DFT results

formula; symmetry; system; theory; result
gold silver telluride Au2AgTe4; C2/c, No. 15; neutral Au on the Ag site, 28-atom cell; DFT-HSE06; mean density of states in a window of roughly ±0.4 eV centred on EF 0.303 states/eV per atom
Y5SiSe5; P-1, No. 2; -; DFT-r2SCAN; mean density of states in a window of roughly ±0.4 eV centred on EF 0.212 states/eV per atom
Zr3CoRh2Cu3Si6; F222, No. 22; -; DFT-PBEsol; "mean density of states in a window of roughly ±0.4 eV centred on EF 0.542 states/eV per atom; mixing energy relative to ZrRhCuSi2 and ZrCoCuSi2 in the I-4m2 structure 2.785 meV per atom"
Ti3SiN2; P63/mmc, No. 194; Al substitutional on Si, 1 in 8; DFT-r2SCAN; mean density of states in a window of roughly ±0.4 eV centred on EF 0.361 states/eV per atom
magnesium silver germanide Mg4Ag3Ge; R-3m, No. 166; neutral missing Ge atom, 32-atom cell; DFT (LDA); mean density of states in a window of roughly ±0.4 eV centred on EF 0.306 states/eV per atom
V-Ni-Ga compound VNiGa; P63/mmc, No. 194; neutral Ga on the Ni site, 36-atom cell; r2SCAN+rVV10; mean density of states in a window of roughly ±0.4 eV centred on EF 0.969 states/eV per atom
Pd3Te4; C2/m; Br substituting for Te (4-fold site), 1 in 16; DFT-PBEsol; mean density of states in a window of roughly ±0.4 eV centred on EF 0.507 states/eV per atom
nickel copper gold telluride Ni2CuAuTe8; C2/m, No. 12; -; mBEEF; mean density of states in a window of roughly ±0.4 eV centred on EF 0.526 states/eV per atom